First-principles data

wurtzite GaN (space group P6_3mc), arsenic substitutional on nitrogen, defect charge q = 0, n_def = 1 × 10^20 cm^-3, orientation-averaged | HSE06 (partly with r²SCAN force constants) + T-matrix and Boltzmann transport (remark: the same calculation in r2SCAN missed its lab check) | lattice thermal conductivity at 300 K (with only the defect's mass change) 172 W/(m K) | lattice thermal conductivity at 300 K (with only the defect's force-constant change) 157 W/(m K)
4H-SiC (space group P6_3mc), iron substitutional on silicon, 4H polytype, silicon h site, +1 charge state with 1 unpaired spin, defect density 1e20 cm⁻³, without electron-phonon scattering | HSE06 (partly with r²SCAN force constants) + T-matrix and Boltzmann transport (remark: the same calculation in r2SCAN missed its lab check on dopants that give free carriers; the defect's scattering is probably a little low; leaves out scattering by the defect's spin or reorientation; from a small supercell, whose images affect the defect strongly) | lattice thermal conductivity at 300 K (perpendicular to c) 240 W/(m K) | lattice thermal conductivity at 300 K (along c) 215 W/(m K)
argutite (GeO2), hafnium substitutional on germanium, neutral defect, directionally averaged | r²SCAN + T-matrix and Boltzmann transport (remark: this method missed its lab check) | lattice thermal conductivity at 300 K (1e17 defects/cm³) 53.5 W/(m K) | lattice thermal conductivity at 300 K (1e18 defects/cm³) 53.1 W/(m K) | lattice thermal conductivity at 300 K (1e19 defects/cm³) 50.3 W/(m K) | lattice thermal conductivity at 300 K (1e20 defects/cm³) 37.6 W/(m K) | lattice thermal conductivity at 300 K (1e21 defects/cm³) 17.2 W/(m K)
cubic BAs, zinc substitutional on boron, defect charge -1, concentration 1e20 cm⁻³, carrier-phonon scattering not included | PBEsol (partly with r²SCAN force constants) + T-matrix and Boltzmann transport (remark: the same calculation in r2SCAN missed its lab check on dopants that give free carriers) | lattice thermal conductivity at 300 K (with only the defect's mass change) 266 W/(m K) | lattice thermal conductivity at 300 K (with only the defect's force-constant change) 205 W/(m K)
C (space group Fd-3m), substitutional calcium, defect charge -2, concentration 1e20 cm⁻³, carrier-phonon scattering not included | PBEsol (partly with r²SCAN force constants) + T-matrix and Boltzmann transport (remark: the same calculation in r2SCAN missed its lab check on dopants that give free carriers; from a small supercell, whose images affect the defect strongly) | lattice thermal conductivity at 300 K (with only the defect's mass change) 821 W/(m K) | lattice thermal conductivity at 300 K (with only the defect's force-constant change) 513 W/(m K)
wurtzite AlN (space group P6_3mc), tin substitutional on aluminum, -1 charge state, 1 × 10²⁰ defects per cm³, excluding scattering by free carriers, isotropic average | r²SCAN + T-matrix and Boltzmann transport (remark: this method missed its lab check on dopants that give free carriers; the defect's scattering is probably a little low) | lattice thermal conductivity at 300 K (free paths limited by boundaries to 20 nm) 26.2 W/(m K) | lattice thermal conductivity at 300 K (free paths limited by boundaries to 100 nm) 49.1 W/(m K) | lattice thermal conductivity at 300 K (free paths limited by boundaries to 1000 nm) 67.9 W/(m K)
zinc-blende BP (space group F-43m), O on P's site, charge +1, no free-carrier scattering, 1e20 defects/cm³ | r²SCAN + T-matrix and Boltzmann transport (remark: this method missed its lab check on dopants that give free carriers) | lattice thermal conductivity at 300 K (with only the defect's mass change) 390 W/(m K) | lattice thermal conductivity at 300 K (with only the defect's force-constant change) 197 W/(m K)
diamond cubic Si (space group Fd-3m), interstitial F, charge -1, no free-carrier scattering | PBEsol (partly with r²SCAN force constants) + T-matrix and Boltzmann transport (remark: the same calculation in r2SCAN missed its lab check on dopants that give free carriers) | lattice thermal conductivity at 300 K (1e17 defects/cm³) 131 W/(m K) | lattice thermal conductivity at 300 K (1e18 defects/cm³) 130 W/(m K) | lattice thermal conductivity at 300 K (1e19 defects/cm³) 120 W/(m K) | lattice thermal conductivity at 300 K (1e20 defects/cm³) 88.5 W/(m K) | lattice thermal conductivity at 300 K (1e21 defects/cm³) 48.1 W/(m K)
beta-Ga2O3 (space group C2/m), Nb on Ga's site, octahedral Ga site, charge +2, no free-carrier scattering, 1e20 defects/cm³, axes b < c < a | r²SCAN + T-matrix and Boltzmann transport (remark: this method missed its lab check on dopants that give free carriers; the defect's scattering is probably a little low) | lattice thermal conductivity at 300 K (along a) 12.0 W/(m K) | lattice thermal conductivity at 300 K (along b) 18.3 W/(m K) | lattice thermal conductivity at 300 K (perpendicular to a and b) 15.2 W/(m K)
ZnInGaO4 (space group R3m), lithium substitutional on zinc, ordered structure, charge state -1, phonon-carrier scattering neglected, defect concentration 1×10²⁰ cm⁻³, directionally averaged | r²SCAN + T-matrix and Boltzmann transport (remark: this method missed its lab check on dopants that give free carriers; the real, disordered material conducts heat much less well) | lattice thermal conductivity at 300 K (with only the defect's mass change) 23.2 W/(m K)
wurtzite ZnO (space group P6_3mc), carbon substitutional on zinc, off-centre C configuration, q = +2, n_def = 1 × 10^20 cm^-3, phonon–electron scattering omitted, directional avg. | r²SCAN + T-matrix and Boltzmann transport (remark: this method missed its lab check on dopants that give free carriers; the defect's scattering is probably a little low; rough, as an atom is too loosely held to be harmonic) | lattice thermal conductivity at 300 K (with only the defect's force-constant change) 16.0 W/(m K)
diamond-cubic Ge (space group Fd-3m), B on Ge's site, charge -1, no free-carrier scattering, 1e20 defects/cm³ | HSE06 (partly with r²SCAN force constants) + T-matrix and Boltzmann transport (remark: the same calculation in r2SCAN missed its lab check on dopants that give free carriers; from a small supercell, whose images affect the defect strongly) | lattice thermal conductivity at 300 K (with only the defect's mass change) 56.8 W/(m K) | lattice thermal conductivity at 300 K (with only the defect's force-constant change) 58.0 W/(m K)
zinc-blende GaAs, ruthenium substitutional on gallium, defect charge +1, concentration 1e20 cm⁻³, carrier-phonon scattering not included | HSE06 (partly with r²SCAN force constants) + T-matrix and Boltzmann transport (remark: the same calculation in r2SCAN missed its lab check on dopants that give free carriers; the defect's scattering is probably a little low; from a small supercell, whose images affect the defect strongly) | lattice thermal conductivity at 300 K (with only the defect's force-constant change) 39.2 W/(m K)
wurtzite BeO (space group P63mc), F on O's site, charge +1, no free-carrier scattering, averaged over directions | r²SCAN + T-matrix and Boltzmann transport (remark: this method missed its lab check on dopants that give free carriers; the defect's scattering is probably a little low) | lattice thermal conductivity at 300 K (1e17 defects/cm³) 353 W/(m K) | lattice thermal conductivity at 300 K (1e18 defects/cm³) 351 W/(m K) | lattice thermal conductivity at 300 K (1e19 defects/cm³) 334 W/(m K) | lattice thermal conductivity at 300 K (1e20 defects/cm³) 237 W/(m K) | lattice thermal conductivity at 300 K (1e21 defects/cm³) 103 W/(m K)
MgO (space group Fm-3m), zirconium substitutional on magnesium, defects of charge +2, ignoring scattering from mobile carriers | PBEsol (partly with r²SCAN force constants) + T-matrix and Boltzmann transport (remark: the same calculation in r2SCAN missed its lab check on dopants that give free carriers; the defect's scattering is probably a little low) | lattice thermal conductivity at 300 K (1e17 defects/cm³) 54.2 W/(m K) | lattice thermal conductivity at 300 K (1e18 defects/cm³) 53.9 W/(m K) | lattice thermal conductivity at 300 K (1e19 defects/cm³) 51.6 W/(m K) | lattice thermal conductivity at 300 K (1e20 defects/cm³) 39.1 W/(m K) | lattice thermal conductivity at 300 K (1e21 defects/cm³) 18.5 W/(m K)
AlSb (space group F-43m), interstitial nickel, charge state q = 0 | HSE06 (partly with r²SCAN force constants) + T-matrix and Boltzmann transport (remark: the same calculation in r2SCAN missed its lab check) | lattice thermal conductivity at 300 K (1e17 defects/cm³) 68.4 W/(m K) | lattice thermal conductivity at 300 K (1e18 defects/cm³) 67.1 W/(m K) | lattice thermal conductivity at 300 K (1e19 defects/cm³) 57.3 W/(m K) | lattice thermal conductivity at 300 K (1e20 defects/cm³) 31.1 W/(m K) | lattice thermal conductivity at 300 K (1e21 defects/cm³) 12.2 W/(m K)
corundum (Al2O3), nitrogen substitutional on oxygen, q = +5, N relaxed into a vacancy–N_i-like complex, phonon–electron scattering omitted, n_def = 1 × 10^20 cm^-3, directional avg. | r²SCAN + T-matrix and Boltzmann transport (remark: this method missed its lab check on dopants that give free carriers; the defect's scattering is probably a little low) | lattice thermal conductivity at 300 K (with only the defect's force-constant change) 25.3 W/(m K)
monoclinic HfO2, hydrogen substitutional on oxygen, H displaced from the 3-coordinated O site on relaxation, 1×10²⁰ defects per cm³ of charge -1, orientation average, excluding phonon scattering by free carriers | HSE06 (partly with r²SCAN force constants) + T-matrix and Boltzmann transport (remark: the same calculation in r2SCAN missed its lab check on dopants that give free carriers; the defect's scattering is probably a little low; the change in the bonds probably reaches beyond the atoms calculated; the host's anharmonic force constants fit less well than usual; rough, as an atom is too loosely held to be harmonic) | lattice thermal conductivity at 300 K (free paths limited by boundaries to 20 nm) 4.52 W/(m K) | lattice thermal conductivity at 300 K (free paths limited by boundaries to 100 nm) 6.42 W/(m K) | lattice thermal conductivity at 300 K (free paths limited by boundaries to 1000 nm) 8.65 W/(m K)
zinc-blende GeSi (space group F-43m), interstitial hydrogen, modeled as ordered, charge state q = -1, no phonon scattering by electrons or holes | PBEsol (partly with r²SCAN force constants) + T-matrix and Boltzmann transport (remark: the same calculation in r2SCAN missed its lab check on dopants that give free carriers; from a small supercell, whose images affect the defect strongly; the real, disordered material conducts heat much less well) | lattice thermal conductivity at 300 K (1e17 defects/cm³) 109 W/(m K) | lattice thermal conductivity at 300 K (1e18 defects/cm³) 108 W/(m K) | lattice thermal conductivity at 300 K (1e19 defects/cm³) 100 W/(m K) | lattice thermal conductivity at 300 K (1e20 defects/cm³) 69.2 W/(m K) | lattice thermal conductivity at 300 K (1e21 defects/cm³) 31.8 W/(m K)
zinc-blende InP, lanthanum substitutional on indium, charge state q = 0 | r²SCAN + T-matrix and Boltzmann transport (remark: this method missed its lab check) | lattice thermal conductivity at 300 K (1e17 defects/cm³) 62.9 W/(m K) | lattice thermal conductivity at 300 K (1e18 defects/cm³) 55.7 W/(m K) | lattice thermal conductivity at 300 K (1e19 defects/cm³) 38.5 W/(m K) | lattice thermal conductivity at 300 K (1e20 defects/cm³) 20.6 W/(m K) | lattice thermal conductivity at 300 K (1e21 defects/cm³) 8.50 W/(m K)
3C-GaP, sodium substitutional on gallium, defect charge -2, concentration 1e20 cm⁻³, carrier-phonon scattering not included | PBEsol (partly with r²SCAN force constants) + T-matrix and Boltzmann transport (remark: the same calculation in r2SCAN missed its lab check on dopants that give free carriers; the defect's scattering is probably a little low) | lattice thermal conductivity at 300 K (with only the defect's force-constant change) 29.7 W/(m K)
rutile SnO2 (space group P4_2/mnm), molybdenum substitutional on tin, +2 charge state, 1 × 10²⁰ defects per cm³, excluding scattering by free carriers, isotropic average | PBEsol (partly with r²SCAN force constants) + T-matrix and Boltzmann transport (remark: the same calculation in r2SCAN missed its lab check on dopants that give free carriers; the defect's scattering is probably a little low; the change in the bonds probably reaches beyond the atoms calculated) | lattice thermal conductivity at 300 K (free paths limited by boundaries to 20 nm) 8.85 W/(m K) | lattice thermal conductivity at 300 K (free paths limited by boundaries to 100 nm) 14.9 W/(m K) | lattice thermal conductivity at 300 K (free paths limited by boundaries to 1000 nm) 21.9 W/(m K)
zinc-blende GaSb, silicon substitutional on gallium, defect charge +1, concentration 1e20 cm⁻³, carrier-phonon scattering not included | r²SCAN + T-matrix and Boltzmann transport (remark: this method missed its lab check on dopants that give free carriers) | lattice thermal conductivity at 300 K (with only the defect's mass change) 33.2 W/(m K)
monoclinic ZrO2, magnesium substitutional on zirconium, charge state -2, free-carrier scattering neglected, directionally averaged | PBEsol (partly with r²SCAN force constants) + T-matrix and Boltzmann transport (remark: the same calculation in r2SCAN missed its lab check on dopants that give free carriers; the defect's scattering is probably a little low; the host's anharmonic force constants fit less well than usual) | lattice thermal conductivity at 300 K (1e17 defects/cm³) 10.7 W/(m K) | lattice thermal conductivity at 300 K (1e18 defects/cm³) 10.7 W/(m K) | lattice thermal conductivity at 300 K (1e19 defects/cm³) 10.5 W/(m K) | lattice thermal conductivity at 300 K (1e20 defects/cm³) 9.22 W/(m K) | lattice thermal conductivity at 300 K (1e21 defects/cm³) 5.35 W/(m K)